Relaxed structures from a DFT study of S on Ge's site at the perfect screw dislocation in Ge (Fd-3m)

They can include metastable forms and reference structures, such as a clean host or a free molecule. Learned potentials proposed many of the starting structures, and made any amorphous part.

The defect in the dipole's cell (Ge575S), relaxed in r2SCAN:
576
Lattice="21.2816 -19.7002 2.0054 20.7081 19.7002 -2.014 0 0 16.0607" pbc="T T T"
Ge 30.17 10.255 -1.003
Ge 27.835 9.483 -0.77
Ge 13.869 6.901 -0.656
Ge 13.876 9.359 -0.717
Ge 25.52 6.197 -0.56
Ge 16.191 10.204 -0.577
Ge 23.174 10.289 -0.564
Ge 25.487 13.594 -0.606
Ge 18.555 6.138 -0.485
Ge 20.868 6.984 -0.475
Ge 20.858 9.444 -0.518
Ge 16.189 12.664 -0.548
Ge 23.167 12.75 -0.513
Ge 18.503 13.507 -0.469
Ge 18.588 3.68 -0.338
Ge 18.479 15.965 -0.332
Ge 20.782 16.821 -0.312
Ge 20.718 19.276 -0.059
Ge 16.45 0.375 -0.033
Ge 40.812 0.4 -0.001
Ge 14.192 -0.476 0.051
Ge 5.838 0.473 0.09
Ge 30.069 0.551 0.289
Ge 25.756 -3.658 0.407
Ge 14.115 -2.939 0.371
Ge 5.717 2.92 0.371
Ge 36.065 3.617 0.392
Ge 33.752 2.75 0.522
Ge 28.075 -2.813 0.557
Ge 8.048 3.67 0.624
Ge 11.825 -6.296 0.745
Ge 11.836 -3.877 0.662
Ge 8.05 6.149 0.733
Ge 30.465 -6.971 0.875
Ge 31.347 6.97 0.879
Ge 10.36 9.418 1.014
Ge 31.357 9.43 0.952
Ge 9.471 -6.986 1.084
Ge 10.364 6.951 1.093
Ge 32.779 -6.169 1.232
Ge 28.993 6.279 1.217
Ge 12.697 10.191 1.242
Ge 32.78 -3.69 1.339
Ge 28.985 3.859 1.299
Ge 26.674 10.293 1.288
Ge 26.674 12.761 1.348
Ge 7.065 -2.771 1.437
Ge 12.758 2.795 1.405
Ge 15.054 6.104 1.401
Ge 17.365 9.4 1.446
Ge 24.348 9.475 1.426
Ge 15.015 13.48 1.447
Ge 22.042 6.17 1.54
Ge 17.373 6.941 1.495
Ge 24.356 7.015 1.458
Ge 19.681 10.244 1.489
Ge 19.67 12.702 1.532
Ge 21.983 13.548 1.52
Ge 4.752 -3.638 1.565
Ge 35.112 -2.944 1.586
Ge 26.706 2.923 1.591
Ge 15.075 3.641 1.555
Ge 10.756 -0.569 1.674
Ge 19.761 2.859 1.705
Ge 22.066 3.71 1.681
Ge 21.951 16.005 1.665
Ge 34.984 -0.498 1.868
Ge 26.635 0.459 1.911
Ge 17.543 -0.455 2.037
Ge 24.377 -0.393 1.994
Ge 2.29 0.44 1.987
Ge 12.973 0.369 1.967
Ge 19.842 0.405 1.982
Ge 37.3 0.368 1.981
Ge 6.972 -0.341 2.121
Ge 20.04 -16.846 2.267
Ge 22.344 -15.99 2.289
Ge 22.24 -3.693 2.298
Ge 17.595 -2.914 2.277
Ge 24.544 -2.839 2.344
Ge 37.249 2.817 2.349
Ge 22.326 -13.533 2.423
Ge 19.958 -7 2.439
Ge 22.27 -6.151 2.444
Ge 15.288 -3.756 2.38
Ge 4.546 3.737 2.386
Ge 17.647 -12.771 2.469
Ge 24.637 -12.685 2.508
Ge 17.646 -10.311 2.522
Ge 24.642 -10.226 2.534
Ge 19.957 -9.458 2.484
Ge 15.299 -6.212 2.52
Ge 15.328 -13.615 2.565
Ge 26.961 -6.919 2.62
Ge 10.623 -2.896 2.607
Ge 12.985 -9.498 2.733
Ge 26.955 -9.376 2.685
Ge 12.987 -7.048 2.74
Ge 29.313 -3.65 2.697
Ge 32.544 3.636 2.662
Ge 29.299 -6.123 2.818
Ge 9.203 3.007 2.758
Ge 32.536 6.105 2.808
Ge 30.097 0.596 2.932
Ge 9.103 0.597 3.047
Ge 30.174 10.266 3.016
Ge 33.982 -7.055 3.238
Ge 8.298 -6.126 3.161
Ge 30.193 3.006 3.222
Ge 11.552 6.111 3.171
Ge 8.315 -3.653 3.284
Ge 11.554 3.64 3.315
Ge 27.842 7.022 3.289
Ge 13.866 9.396 3.303
Ge 27.843 9.482 3.275
Ge 31.624 -2.895 3.368
Ge 13.875 6.93 3.365
Ge 16.191 10.213 3.436
Ge 23.171 10.28 3.45
Ge 25.483 13.581 3.397
Ge 18.548 6.13 3.527
Ge 25.521 6.204 3.462
Ge 20.863 6.977 3.536
Ge 20.855 9.436 3.494
Ge 16.182 12.671 3.467
Ge 23.166 12.74 3.498
Ge 18.496 13.515 3.547
Ge 36.283 -3.762 3.591
Ge 3.545 -2.836 3.632
Ge 16.267 2.817 3.621
Ge 25.539 3.747 3.592
Ge 38.59 -2.915 3.697
Ge 23.236 2.897 3.71
Ge 18.577 3.67 3.673
Ge 18.471 15.975 3.687
Ge 20.776 16.825 3.708
Ge 38.533 -0.456 3.934
Ge 27.968 -0.34 3.863
Ge 3.381 -0.391 3.982
Ge 21.006 -0.417 4.02
Ge 16.309 0.37 3.989
Ge 23.288 0.443 3.99
Ge 33.968 0.365 4.003
Ge 40.836 0.396 3.986
Ge 20.694 19.279 3.987
Ge 13.99 -0.491 4.099
Ge 5.639 0.46 4.071
Ge 23.522 -16.805 4.272
Ge 18.856 -16.04 4.308
Ge 18.768 -3.733 4.303
Ge 21.071 -2.872 4.273
Ge 31.751 -0.57 4.303
Ge 21.14 -12.737 4.436
Ge 18.787 -6.2 4.44
Ge 25.746 -3.634 4.418
Ge 14.111 -2.939 4.384
Ge 5.716 2.922 4.388
Ge 36.058 3.634 4.42
Ge 18.825 -13.581 4.451
Ge 25.814 -13.507 4.514
Ge 21.164 -10.281 4.482
Ge 16.48 -9.486 4.542
Ge 23.469 -9.407 4.521
Ge 16.472 -7.029 4.519
Ge 23.461 -6.947 4.474
Ge 28.062 -2.772 4.546
Ge 14.156 -12.792 4.621
Ge 25.78 -6.101 4.579
Ge 11.779 -3.688 4.639
Ge 33.744 2.788 4.574
Ge 28.133 -12.687 4.696
Ge 14.159 -10.338 4.696
Ge 28.127 -10.23 4.712
Ge 11.778 -6.167 4.745
Ge 7.993 3.858 4.68
Ge 8.007 6.277 4.763
Ge 30.467 -6.985 4.897
Ge 31.352 6.951 4.885
Ge 30.459 -9.445 4.973
Ge 10.367 9.427 5.031
Ge 31.349 9.415 4.964
Ge 9.464 -6.969 5.108
Ge 10.361 6.966 5.101
Ge 32.823 -6.298 5.232
Ge 29.037 6.151 5.246
Ge 32.834 -3.879 5.315
Ge 12.697 10.21 5.288
Ge 26.658 10.318 5.302
Ge 7.073 -2.811 5.419
Ge 29.039 3.672 5.354
Ge 15.052 6.089 5.413
Ge 24.344 9.474 5.442
Ge 26.657 12.773 5.368
Ge 12.765 2.758 5.452
Ge 17.371 6.936 5.511
Ge 24.347 7.014 5.475
Ge 17.364 9.398 5.459
Ge 19.683 10.242 5.502
Ge 19.674 12.703 5.542
Ge 15.017 13.482 5.471
Ge 21.99 13.551 5.531
Ge 4.756 -3.658 5.566
Ge 35.113 -2.945 5.599
Ge 26.706 2.926 5.606
Ge 15.081 3.621 5.573
Ge 22.033 6.173 5.554
Ge 9.072 0.551 5.689
Ge 19.754 2.86 5.716
Ge 22.06 3.715 5.692
Ge 21.961 16.012 5.676
Ge 35.186 -0.483 5.917
Ge 26.833 0.479 5.891
Ge 17.536 -0.455 6
Ge 6.856 -0.386 5.987
Ge 24.515 -0.383 6.002
Ge 19.819 0.405 5.969
Ge 37.443 0.374 6.004
Ge 12.855 0.325 6.13
Ge 2.286 0.434 6.052
Ge 20.043 -16.849 6.276
Ge 22.344 -15.998 6.309
Ge 22.248 -3.674 6.317
Ge 17.583 -2.909 6.278
Ge 22.336 -13.525 6.426
Ge 19.912 -9.438 6.433
Ge 15.281 -3.759 6.398
Ge 24.561 -2.829 6.369
Ge 37.27 2.82 6.357
Ge 4.545 3.735 6.399
Ge 17.639 -12.774 6.478
Ge 24.655 -12.703 6.526
Ge 24.636 -10.25 6.529
Ge 19.973 -6.976 6.478
Ge 15.292 -6.216 6.527
Ge 22.287 -6.136 6.454
Ge 15.32 -13.607 6.594
Ge 17.619 -10.319 6.554
Ge 26.954 -6.945 6.627
Ge 9.204 2.875 6.626
Ge 12.97 -9.498 6.716
Ge 26.958 -9.408 6.702
Ge 12.972 -7.038 6.703
Ge 29.272 -3.657 6.682
Ge 32.503 3.634 6.706
Ge 29.279 -6.128 6.829
Ge 10.626 -3.022 6.771
Ge 32.515 6.107 6.834
Ge 31.72 -0.615 6.945
Ge 30.169 10.254 7.029
Ge 10.726 -0.613 7.061
Ge 8.278 -6.124 7.185
Ge 31.624 -3.026 7.236
Ge 11.532 6.106 7.179
Ge 33.977 -7.033 7.305
Ge 8.277 -3.657 7.33
Ge 11.514 3.633 7.301
Ge 27.832 7.032 7.253
Ge 13.875 9.36 7.312
Ge 27.835 9.483 7.261
Ge 30.195 2.879 7.384
Ge 13.87 6.902 7.374
Ge 25.487 13.594 7.424
Ge 18.555 6.138 7.545
Ge 25.52 6.197 7.47
Ge 20.858 9.444 7.512
Ge 16.191 10.205 7.451
Ge 23.176 10.288 7.466
Ge 16.189 12.665 7.482
Ge 23.168 12.75 7.517
Ge 36.28 -3.761 7.604
Ge 3.566 -2.839 7.638
Ge 16.283 2.826 7.647
Ge 25.534 3.741 7.612
Ge 20.869 6.984 7.555
Ge 18.503 13.508 7.56
Ge 38.583 -2.912 7.722
Ge 23.228 2.896 7.717
Ge 18.587 3.681 7.692
Ge 18.478 15.966 7.697
Ge 20.782 16.823 7.717
Ge 33.853 0.319 7.867
Ge 38.529 -0.457 8.002
Ge 3.52 -0.389 8.006
Ge 20.982 -0.415 8.009
Ge 27.851 -0.384 8.021
Ge 16.448 0.38 7.997
Ge 23.283 0.439 7.955
Ge 40.811 0.402 8.03
Ge 20.717 19.279 7.973
Ge 14.19 -0.473 8.081
Ge 5.838 0.474 8.121
Ge 23.518 -16.805 8.296
Ge 18.876 -16.03 8.32
Ge 18.755 -3.713 8.309
Ge 21.063 -2.87 8.287
Ge 30.067 0.552 8.318
Ge 25.751 -3.658 8.436
Ge 14.114 -2.937 8.4
Ge 5.718 2.921 8.405
Ge 36.064 3.614 8.425
Ge 18.802 -13.563 8.472
Ge 25.822 -13.508 8.546
Ge 21.139 -12.791 8.463
S 21.123 -10.264 8.499
Ge 23.542 -9.388 8.547
Ge 16.454 -7.024 8.534
Ge 23.445 -6.933 8.497
Ge 18.765 -6.173 8.453
Ge 14.138 -12.78 8.644
Ge 16.45 -9.482 8.565
Ge 25.784 -6.125 8.596
Ge 28.071 -2.812 8.595
Ge 33.751 2.748 8.554
Ge 14.128 -10.313 8.706
Ge 11.835 -3.875 8.693
Ge 8.049 3.67 8.656
Ge 28.132 -12.665 8.764
Ge 28.13 -10.213 8.756
Ge 11.822 -6.294 8.776
Ge 8.052 6.148 8.765
Ge 30.464 -6.971 8.906
Ge 31.346 6.97 8.912
Ge 30.468 -9.437 8.988
Ge 10.363 9.419 9.046
Ge 31.353 9.429 8.985
Ge 9.469 -6.986 9.114
Ge 10.366 6.952 9.124
Ge 28.993 6.278 9.248
Ge 32.78 -6.169 9.263
Ge 28.984 3.858 9.331
Ge 12.7 10.192 9.272
Ge 26.675 10.293 9.32
Ge 32.779 -3.689 9.37
Ge 12.755 2.798 9.439
Ge 15.054 6.105 9.432
Ge 26.674 12.762 9.379
Ge 7.066 -2.772 9.467
Ge 17.373 6.942 9.525
Ge 24.356 7.015 9.489
Ge 17.365 9.401 9.476
Ge 24.349 9.475 9.457
Ge 19.681 10.245 9.519
Ge 15.016 13.481 9.477
Ge 21.983 13.548 9.549
Ge 4.751 -3.637 9.595
Ge 35.112 -2.943 9.617
Ge 26.706 2.923 9.621
Ge 15.073 3.644 9.586
Ge 22.042 6.17 9.571
Ge 19.67 12.703 9.562
Ge 10.755 -0.568 9.704
Ge 19.761 2.86 9.735
Ge 22.067 3.71 9.711
Ge 21.951 16.006 9.694
Ge 34.983 -0.497 9.899
Ge 26.635 0.46 9.939
Ge 24.378 -0.393 10.023
Ge 2.288 0.446 10.012
Ge 12.972 0.37 9.997
Ge 19.843 0.406 10.013
Ge 37.3 0.369 10.013
Ge 17.542 -0.45 10.066
Ge 6.972 -0.34 10.152
Ge 20.036 -16.841 10.301
Ge 22.336 -15.978 10.308
Ge 22.24 -3.685 10.33
Ge 17.592 -2.907 10.306
Ge 15.286 -3.752 10.41
Ge 24.546 -2.838 10.376
Ge 37.249 2.818 10.382
Ge 4.546 3.741 10.416
Ge 22.335 -13.509 10.486
Ge 17.64 -12.784 10.519
Ge 24.654 -12.689 10.542
Ge 17.623 -10.328 10.537
Ge 19.966 -6.976 10.452
Ge 22.28 -6.142 10.49
Ge 15.316 -13.618 10.6
Ge 24.642 -10.234 10.592
Ge 19.921 -9.431 10.571
Ge 15.293 -6.208 10.554
Ge 10.624 -2.895 10.639
Ge 26.962 -9.371 10.714
Ge 26.962 -6.916 10.655
Ge 29.318 -3.65 10.725
Ge 32.539 3.638 10.689
Ge 12.977 -9.497 10.767
Ge 12.983 -7.047 10.771
Ge 9.202 3.007 10.79
Ge 32.536 6.105 10.84
Ge 29.303 -6.122 10.851
Ge 30.096 0.595 10.962
Ge 30.173 10.267 11.049
Ge 9.103 0.597 11.078
Ge 8.298 -6.127 11.193
Ge 11.552 6.111 11.203
Ge 33.984 -7.055 11.269
Ge 8.316 -3.653 11.314
Ge 30.192 3.005 11.254
Ge 27.842 7.022 11.32
Ge 13.867 9.397 11.334
Ge 27.843 9.482 11.307
Ge 31.628 -2.895 11.402
Ge 11.551 3.642 11.351
Ge 13.875 6.931 11.397
Ge 25.483 13.583 11.427
Ge 25.521 6.203 11.494
Ge 20.855 9.437 11.525
Ge 16.192 10.213 11.467
Ge 23.171 10.28 11.48
Ge 16.183 12.67 11.497
Ge 23.165 12.74 11.529
Ge 36.284 -3.761 11.622
Ge 25.539 3.745 11.624
Ge 18.547 6.131 11.558
Ge 20.863 6.977 11.566
Ge 18.497 13.515 11.578
Ge 38.591 -2.915 11.727
Ge 3.545 -2.833 11.661
Ge 16.266 2.818 11.653
Ge 23.236 2.896 11.741
Ge 18.576 3.671 11.704
Ge 18.472 15.975 11.717
Ge 20.777 16.825 11.738
Ge 27.968 -0.342 11.89
Ge 38.534 -0.457 11.965
Ge 3.379 -0.386 12.011
Ge 16.31 0.37 12.021
Ge 23.29 0.442 12.021
Ge 33.967 0.367 12.034
Ge 40.835 0.399 12.019
Ge 20.695 19.278 12.016
Ge 13.99 -0.49 12.131
Ge 21.007 -0.417 12.051
Ge 5.637 0.463 12.102
Ge 23.52 -16.795 12.298
Ge 18.856 -16.038 12.346
Ge 18.769 -3.732 12.323
Ge 21.072 -2.872 12.308
Ge 31.752 -0.57 12.332
Ge 25.749 -3.634 12.449
Ge 14.112 -2.938 12.416
Ge 5.712 2.924 12.42
Ge 18.825 -13.579 12.499
Ge 21.14 -12.732 12.495
Ge 21.166 -10.276 12.526
Ge 16.472 -7.029 12.544
Ge 23.463 -6.946 12.52
Ge 18.787 -6.199 12.473
Ge 36.06 3.638 12.453
Ge 25.817 -13.504 12.559
Ge 16.481 -9.485 12.579
Ge 23.472 -9.406 12.574
Ge 25.782 -6.1 12.615
Ge 28.065 -2.774 12.574
Ge 33.743 2.793 12.602
Ge 14.156 -12.792 12.658
Ge 28.137 -12.685 12.728
Ge 14.16 -10.338 12.719
Ge 28.137 -10.229 12.743
Ge 11.78 -3.687 12.67
Ge 7.991 3.859 12.711
Ge 11.779 -6.166 12.778
Ge 8.007 6.278 12.796
Ge 30.471 -6.987 12.928
Ge 31.352 6.951 12.916
Ge 30.465 -9.446 13.003
Ge 31.352 9.416 12.994
Ge 9.464 -6.968 13.14
Ge 10.362 6.966 13.134
Ge 10.373 9.425 13.062
Ge 32.826 -6.298 13.263
Ge 32.839 -3.878 13.345
Ge 29.037 6.15 13.277
Ge 12.7 10.209 13.32
Ge 26.657 10.318 13.332
Ge 7.074 -2.812 13.449
Ge 29.037 3.671 13.384
Ge 15.052 6.089 13.444
Ge 26.657 12.774 13.398
Ge 12.766 2.758 13.483
Ge 17.371 6.936 13.542
Ge 24.347 7.014 13.506
Ge 17.364 9.398 13.49
Ge 24.343 9.474 13.473
Ge 19.682 10.242 13.533
Ge 15.018 13.481 13.502
Ge 4.756 -3.656 13.596
Ge 35.116 -2.944 13.632
Ge 26.706 2.923 13.639
Ge 15.081 3.621 13.606
Ge 22.033 6.173 13.585
Ge 19.674 12.703 13.573
Ge 21.99 13.551 13.562
Ge 9.072 0.551 13.721
Ge 19.754 2.86 13.747
Ge 22.059 3.715 13.723
Ge 21.961 16.011 13.706
Ge 35.185 -0.483 13.947
Ge 26.835 0.475 13.922
Ge 17.539 -0.46 14.03
Ge 6.856 -0.387 14.016
Ge 24.516 -0.385 14.033
Ge 19.82 0.404 14
Ge 37.442 0.371 14.035
Ge 2.287 0.434 14.084
Ge 12.856 0.326 14.163
Ge 20.045 -16.848 14.312
Ge 22.349 -15.997 14.334
Ge 17.587 -2.918 14.31
Ge 15.283 -3.762 14.428
Ge 22.251 -3.682 14.35
Ge 24.563 -2.832 14.401
Ge 37.273 2.815 14.385
Ge 4.542 3.739 14.429
Ge 22.332 -13.539 14.484
Ge 17.65 -12.759 14.527
Ge 19.962 -9.447 14.524
Ge 19.967 -6.992 14.489
Ge 22.279 -6.141 14.5
Ge 15.333 -13.602 14.626
Ge 24.645 -12.691 14.558
Ge 17.65 -10.299 14.57
Ge 24.643 -10.234 14.593
Ge 15.298 -6.219 14.56
Ge 12.976 -9.499 14.746
Ge 26.966 -9.413 14.725
Ge 12.976 -7.04 14.733
Ge 26.957 -6.948 14.662
Ge 29.278 -3.659 14.707
Ge 9.205 2.876 14.655
Ge 32.502 3.635 14.736
Ge 10.626 -3.023 14.802
Ge 29.28 -6.129 14.857
Ge 32.518 6.108 14.863
Ge 31.721 -0.615 14.974
Ge 10.727 -0.614 15.091
Ge 8.278 -6.124 15.217
Ge 11.532 6.105 15.21
Ge 33.979 -7.034 15.336
Ge 31.628 -3.025 15.266
Ge 11.513 3.633 15.332
Ge 27.832 7.032 15.283
Ge 8.277 -3.656 15.362
Ge 30.194 2.878 15.414
Ge 36.282 -3.763 15.635
Ge 25.533 3.741 15.643
Ge 3.566 -2.84 15.669
Ge 16.285 2.823 15.677
Ge 23.227 2.895 15.748
Ge 38.585 -2.913 15.754
Ge 33.852 0.319 15.898
Ge 38.53 -0.46 16.032
Ge 3.52 -0.391 16.037
Ge 20.983 -0.418 16.039
Ge 23.283 0.438 15.986
Ge 27.853 -0.386 16.056
Ge 23.517 -16.809 16.327
Ge 18.758 -3.725 16.343
Ge 21.063 -2.872 16.317
Ge 18.868 -16.027 16.354
Ge 18.837 -13.57 16.501
Ge 21.149 -12.722 16.491
Ge 21.15 -10.265 16.533
Ge 23.458 -6.957 16.528
Ge 18.779 -6.186 16.484
Ge 25.815 -13.503 16.576
Ge 16.47 -9.49 16.594
Ge 23.463 -9.415 16.576
Ge 16.465 -7.031 16.564
Ge 25.776 -6.119 16.624
Ge 14.142 -12.779 16.673
Ge 14.143 -10.311 16.733
Ge 28.127 -12.664 16.794
Ge 28.132 -10.212 16.787
Ge 30.468 -9.438 17.015
